First-principles data

Within MN15-L, SrAl2Te4 (#125) is found to have an average electron effective mass of 0.35 mₑ. SrPb2Te3 (#164) was studied in MS0, where its average electron effective mass equals 0.19 mₑ. Within r²SCAN, YTaN2O (#26) is found to have an average electron effective mass of 0.65 mₑ. Within HSE, Sr2LaSbO6 (C2/m) (remark: doubtful) is found to have an average electron effective mass of 0.55 mₑ. Na3Ba3AsSb2 (#189) was studied in r²SCAN, where its average electron effective mass equals 0.27 mₑ. AgCuZnSiTeSe3 (#1) was studied in r²SCAN, where its average electron effective mass equals 0.13 mₑ. Mg3Zn3S2Se4 (#8) was studied in vdW-DF2, where its average electron effective mass equals 0.15 mₑ. In2BiPO8 (#71) was studied in HSE, where its average electron effective mass equals 0.20 mₑ.